Computed values

Formula, Space group, System, Functional, Remark, Result
ruthenium, #194, "oxygen atoms inserted at random interstitial positions, 3.1 defects per 100 lattice sites, static lattice, directionally averaged", PBEsol + Kubo-Greenwood, not checked against measurements, residual resistivity 19.0 μΩ cm; residual resistivity per defect concentration 6.1 μΩ cm per % of sites
InGaZnO4, P2/m, "Al on Ga's site next to interstitial O, Ga and Zn ordered in rows, charge +1, spin 1/2, about Cs symmetry, nucleus: O with 1 O at 1.31 Å, 1 Al at 1.95 Å and 1 In at 2.36 Å, part of the defect and with the most spin", hybrid DFT (HSE06), "the sign means little, as η is near 1", quadrupole coupling eQVzz/h of ¹⁷O -13.1 MHz; field-gradient asymmetry η 0.91
ZrO2, Pca21, "interstitial F, with the pure elements as reservoirs", rev-vdW-DF2 with HSE06 band edges, a lower state may be missing; not checked against measurements, formation energy with Fermi level in mid gap -1.66 eV; most stable charge with Fermi level in mid gap -1 e
one Bi atom on free-standing monolayer 1H-WS2 with a vacancy of one W and all its six S neighbours, -, -, r2SCAN+rVV10, "not checked against measurements; the empty opening is metastable; the atom falls into the opening, which then holds it; leaving the opening costs more", barrier to pass through the sheet from where it lands 0.00 eV